First-principles data

Rb3K2AuBi2 [R-3m], neutral Au vacancy, 32-atom cell
functional: GGA-PBEsol
remark: doubtful
theoretical largest energy gap near the Fermi level: 0.203 eV

Al4NP3 [#8], point defect Sn_Al (site 3 of 4), 1 out of 16
functional: HSE
theoretical largest energy gap near the Fermi level: 1.074 eV
theoretical HOMO-LUMO energy gap ΔEHL: 0.000 eV

GeSi13 [#8], point defect P_Si (site 7 of 7), 1 out of 65
functional: HSE
theoretical largest energy gap near the Fermi level: 1.026 eV
theoretical HOMO-LUMO energy gap ΔEHL: 0.000 eV

Ga2O7Si2 [#14], point defect Pb_Ga, 1 out of 8
functional: HSE03
theoretical largest energy gap near the Fermi level: 2.414 eV
theoretical HOMO-LUMO energy gap ΔEHL: 0.998 eV
net spin magnetic moment per cell: 1 μB
largest local magnetic moment (spin contribution): 0.194 μB